{"compound": "4H-silicon carbide", "system": "oxygen interstitial (O_{i}), 4H polytype, charge +1, spin 1/2, about Cs symmetry, nucleus: Si with 1 O at 1.76 Å and 3 C at 1.83 to 1.86 Å, 2.55 Å from the atom with the most spin, mean of 2 alike", "method": "PBEsol on HSE06 geometries", "remark": "the isotropic part lacks core polarization", "Fermi-contact hyperfine coupling a for silicon-29 [MHz]": -25.9, "anisotropic ²⁹Si hyperfine constant b (A∥ = a + 2b) [MHz]": -1.81}